When F on O's site in amorphous In-Zn oxide (In:Zn = 1:2) (charge +1, as a fluoride ion, with F bonded to Zn at 2.05 Å, Zn at 2.09 Å, Zn at 2.16 Å, Zn at 2.34 Å) is calculated with r²SCAN (remark: a learned potential made the glass), the harmonic frequency of the defect's highest localized mode with the host clamped is 336 cm⁻¹ and the Bader charge on that F atom is -0.81 e. We ran r²SCAN on interstitial O in amorphous In-Ga oxide (In:Ga = 3:1) (charge -2, as an oxide ion, with O bonded to Ga at 1.87 Å, Ga at 1.93 Å, In at 2.12 Å, In at 2.64 Å) (remark: a learned potential made the glass) and found that its harmonic frequency of the defect's highest localized mode with the host clamped is 598 cm⁻¹ and its Bader charge on that O atom is -1.32 e. When F on O's site in amorphous In-Ga-Zn oxide (In:Ga:Zn = 1:3:2) (charge +1, as a fluoride ion, with F bonded to Ga at 1.89 Å, Ga at 2.13 Å) is calculated with r²SCAN (remark: a learned potential made the glass), the harmonic frequency of the defect's highest localized mode with the host clamped is 440 cm⁻¹ and the Bader charge on that F atom is -0.79 e. When O interstitial in 5:1:6 (In:Ga:Zn) amorphous In-Ga-Zn oxide (charge -2, as an oxide ion, with O bonded to Ga at 1.88 Å, Ga at 1.98 Å, Zn at 1.99 Å) is calculated with r²SCAN (remark: a learned potential made the glass), the harmonic frequency of the defect's highest localized mode with the host clamped is 562 cm⁻¹ and the Bader charge on that O atom is -1.31 e. We ran r²SCAN on interstitial fluorine in amorphous InGaZnO4 quenched at 3 K/ps (charge -1, as a fluoride ion, with F bonded to Ga at 2.00 Å, Zn at 2.13 Å, In at 2.30 Å) (remark: a learned potential made the glass) and found that its harmonic frequency of the defect's highest localized mode with the host clamped is 374 cm⁻¹ and its Bader charge on that F atom is -0.80 e. We ran r²SCAN on O interstitial in 4:2:3 (In:Ga:Zn) amorphous In-Ga-Zn oxide (charge -2, as an oxide ion, with O bonded to Zn at 1.93 Å, In at 2.11 Å, In at 2.20 Å, In at 2.55 Å) (remark: a learned potential made the glass) and found that its harmonic frequency of the defect's highest localized mode with the host clamped is 579 cm⁻¹ and its Bader charge on that O atom is -1.30 e. When Cl on O's site in amorphous Ga-Zn oxide (Ga:Zn = 1:2) (charge +1, as a chloride ion, with Cl bonded to Zn at 2.27 Å, Zn at 2.42 Å, Zn at 2.58 Å) is calculated with r²SCAN (remark: a learned potential made the glass), the harmonic frequency of the defect's highest localized mode with the host clamped is 262 cm⁻¹ and the Bader charge on that Cl atom is -0.64 e. When Cl_O in amorphous In-Zn oxide (In:Zn = 2:1) (charge +1, as a chloride ion, with Cl bonded to Zn at 2.34 Å, Zn at 2.53 Å, In at 2.58 Å, In at 2.63 Å) is calculated with r²SCAN (remark: a learned potential made the glass), the harmonic frequency of the defect's highest localized mode with the host clamped is 298 cm⁻¹ and the Bader charge on that Cl atom is -0.66 e. When F_O in amorphous Ga-Zn oxide (Ga:Zn = 2:1) (Q = -1, ionic F⁻ with two localized electrons nearby, F–Ga and F–Zn bonds of 1.91 and 2.06 Å) is calculated with r²SCAN (remark: a learned potential made the glass), the harmonic frequency of the defect's highest localized mode with the host clamped is 417 cm⁻¹ and the Bader charge on that F atom is -0.80 e. We ran r²SCAN on O interstitial in 3:2:1 (In:Ga:Zn) amorphous In-Ga-Zn oxide (charge -2, as an oxide ion, with O bonded to Ga at 1.82 Å, Ga at 1.90 Å, In at 2.46 Å) (remark: a learned potential made the glass) and found that its harmonic frequency of the defect's highest localized mode with the host clamped is 672 cm⁻¹ and its Bader charge on that O atom is -1.33 e.